Simulation summary

Crystal	Symmetry	Method	Density of states within about 0.4 eV of the Fermi level [states/eV per atom]
Pt$_3$Mo$_7$W$_2$	Pm, no. 6	AM05	0.840